Simulation summary

Q: What does RPBE on rescaled r2SCAN geometries give for an unsupported Ø 1.03 nm nanowire with [2-1-10] axial orientation, made of Ti (P6_3/mmc) (periodic cell containing 14 atoms) (remark: not checked against measurements)?
A: The energy per atom relative to the bulk crystal at 0 K is 0.801 eV per atom and the excess energy normalized by the nominal surface area at 0 K is 1.86 J m⁻².

Task: estimate the PBEsol on rescaled r2SCAN geometries result for a freestanding 0.48-nm-thick (110)-oriented thin film of ScAl (Pm-3m) (number of atomic layers N = 2) (remark: not checked against measurements).
Answer: energy per atom relative to the bulk crystal at 0 K 0.693 eV per atom and excess energy normalized by the nominal surface area at 0 K 1.40 J m⁻²

Q: What does RPBE on rescaled r2SCAN geometries give for a freestanding 2.29-nm-thick (110)-oriented thin film of PtAl2 (Fm-3m) (number of atomic layers N = 11) (remark: not checked against measurements)?
A: The energy per atom relative to the bulk crystal at 0 K is 0.115 eV per atom and the excess energy normalized by the nominal surface area at 0 K is 1.20 J m⁻².

Task: estimate the PBEsol on rescaled r2SCAN geometries result for a freestanding 1.23-nm-thick (001)-oriented thin film of PdSi (Pnma) (16 atomic layers thick, Si surface and Pd subsurface layers on each side, 0.73 Å apart before relaxation) (remark: not checked against measurements).
Answer: energy per atom relative to the bulk crystal at 0 K 0.270 eV per atom and excess energy normalized by the nominal surface area at 0 K 1.81 J m⁻²

Task: estimate the r2SCAN on rescaled PBEsol geometries result for a freestanding 4-nm-thick (111)-oriented thin film of Co (Fm-3m) (number of atomic layers N = 20) (remark: not checked against measurements).
Answer: energy per atom relative to the bulk crystal at 0 K 0.080 eV per atom and excess energy normalized by the nominal surface area at 0 K 2.39 J m⁻²

Q: What does PBEsol on rescaled r2SCAN geometries give for an unsupported Ø 1.51 nm nanowire with [001] axial orientation, made of TiSi2 (Cmcm) (45 atoms per unit cell, composition Ti15Si30) (remark: not checked against measurements)?
A: The energy per atom relative to the bulk crystal at 0 K is 0.488 eV per atom and the excess energy normalized by the nominal surface area at 0 K is 2.10 J m⁻².

Task: estimate the RPBE on rescaled r2SCAN geometries result for a freestanding 0.39-nm-thick (001)-oriented thin film of W2N (I4_1/amd) (6 atomic layers thick, W surface and N subsurface layers on each side, 0.14 Å apart before relaxation) (remark: not checked against measurements).
Answer: energy per atom relative to the bulk crystal at 0 K 0.601 eV per atom and excess energy normalized by the nominal surface area at 0 K 1.54 J m⁻²

Task: estimate the RPBE on rescaled r2SCAN geometries result for an unsupported Ø 0.99 nm nanowire with [100] axial orientation, made of TaN (Fm-3m) (32 atoms per unit cell, composition Ta16N16) (remark: not checked against measurements).
Answer: energy per atom relative to the bulk crystal at 0 K 0.280 eV per atom and excess energy normalized by the nominal surface area at 0 K 1.03 J m⁻²